DFT-PBEsol predicts that HfWN2O2 [Pc] has a lattice parameter along the a axis of 4.994 angstrom, a unit-cell parameter b of 5.031 angstrom, a lattice parameter c of 5.189 angstrom, a density ρ of 10.90 g/cc, an average nearest-neighbor distance of 1.980 angstrom and a conventional-cell β of 99.38 degrees.
DFT-PBEsol gives a substitutional chlorine impurity at the sulfur site (ClS) in Cu<sub>2</sub>S [I4<sub>1</sub>/amd, no. 141] (substituted fraction x = 1/8) a lattice parameter along the a axis of 6.812 angstrom, a lattice parameter c of 3.805 angstrom, an average distance from the dopant site to its 4 nearest neighbors of 2.332 angstrom and an atomic volume change ΔΩ/Ω<sub>0</sub> of 0.834 %.
DFT (r2SCAN) predicts that a substitutional zinc impurity at the indium site (ZnIn) in ordered In<sub>0.5</sub>Ga<sub>0.5</sub>Sb [P3m1, no. 156] (substituted fraction x = 1/9) has a lattice parameter along the a axis of 4.445 angstrom, a lattice parameter c of 7.358 angstrom, an average distance from the dopant site to its 4 nearest neighbors of 2.625 angstrom and an atomic volume change ΔΩ/Ω<sub>0</sub> of -1.845 %.
DFT-PBEsol predicts that a substitutional germanium impurity at the gallium site (GeGa) in Li<sub>2</sub>Ga [Cmcm, no. 63] (substituted fraction x = 1/12) has a lattice parameter along the a axis of 4.478 angstrom, a unit-cell parameter b of 9.491 angstrom, a lattice parameter c of 4.302 angstrom, an average distance from the dopant site to its 14 nearest neighbors of 2.872 angstrom and an atomic volume change ΔΩ/Ω<sub>0</sub> of -0.478 %.
DFT-PBEsol predicts that Fe<sub>3</sub>Sn [Fm-3m, no. 225] has a lattice parameter along the a axis of 5.928 angstrom, a density ρ of 9.126 g/cc, an average nearest-neighbor distance of 2.567 angstrom and a separation of the closest pair of atoms of 2.567 angstrom.
DFT-PBE gives FeCoAl<sub>2</sub> [Fm-3m, no. 225] a lattice parameter along the a axis of 5.719 angstrom, a density ρ of 5.992 g/cc, an average nearest-neighbor distance of 2.476 angstrom and an average distance between Co and its 8 nearest neighbours of 2.476 angstrom.
DFT (r2SCAN) gives TiNbRuAl<sub>2</sub> [I4mm, no. 107] a lattice parameter along the a axis of 3.089 angstrom, a lattice parameter c of 16.21 angstrom, a density ρ of 6.354 g/cc, an average nearest-neighbor distance of 2.654 angstrom and a separation of the closest pair of atoms of 2.566 angstrom.
DFT-PBEsol gives MgZnSn<sub>2</sub>O<sub>6</sub> [R3, no. 146] a lattice parameter along the a axis of 5.294 angstrom and a lattice parameter c of 14.10 angstrom.